DFT results

According to r2SCAN+rVV10, rhombohedral Bi3SbTe4Se2 (#166) has a magnetization M of 0.00 Bohr magnetons per atom.
At the DFT-r2SCAN level, monoclinic CrMn4C2 (#15) shows a magnetization M of 0.16 Bohr magnetons per atom.
At the DFT-r2SCAN level, CaPd5 (P6/mmm) shows a magnetization M of 0.00 Bohr magnetons per atom.
At the DFT-r2SCAN level, CsTlO2 (I-42d) shows a magnetization M of 0.00 Bohr magnetons per atom.
According to DFT-r2SCAN, tetragonal RuTaO4 (#109) (remark: the magnetic order is undecided) has a magnetization M of 0.17 Bohr magnetons per atom.
According to r2SCAN+rVV10, monoclinic Cu2SnPS4F (#4) has a magnetization M of 0.00 Bohr magnetons per atom.
At the r2SCAN+rVV10 level, rhombohedral CuPtMo2S6 (#166) shows a magnetization M of 0.00 Bohr magnetons per atom.
At the DFT-r2SCAN level, monoclinic Sr2Y2CP2 (#12) (remark: the magnetic order is undecided) shows a magnetization M of 0.06 Bohr magnetons per atom.